Formula  Symmetry  System  Functional  Remark  E_form [eV]
ZnTi3N  P63/mmc  neutral nitrogen on the zinc site (N_Zn), 30-atom cell, chemical potentials of the pure elements  optPBE-vdW  doubtful: it includes the strain energy of another functional's geometry  0.41
Sn3ZrS7Se  P3m1  neutral interstitial sulfur (S_i), 36-atom cell, chemical potentials of the pure elements  HSE06+D3(BJ)  doubtful: it includes the strain energy of another functional's geometry  0.96
PdV4S8  I-4m2  neutral vacant sulfur site (Va_S) (4-fold site), 26-atom cell, chemical potentials of the pure elements  BEEF-vdW  doubtful: it includes the strain energy of another functional's geometry  0.89
Ca2HfPt7P3  I-4m2  neutral Pt vacancy (site 1 of 4), 26-atom cell, from the pure elements  HSE  doubtful: it includes the strain energy of another functional's geometry  2.38